Computed values

[r²SCAN+rVV10] HfCo2Bi [P3] (remark: the magnetic order is undecided): net spin moment = 0.5 μ_B/atom
[HSE06] CaTcO3 [R-3c]: calculated VBM–CBM gap = 2.7 eV